Calculated properties

| Formula | Symmetry | System | Theory | Volume [Å³/atom] |
|---|---|---|---|---|
| AgI6Na | P-1 | +1.5% biaxial strain in the (001) plane | PBEsol | 41.1 |